Computed values

HSE06 run on Hg2Sn2STe3 (Pmmm) finished: computed energy gap = 0.0 eV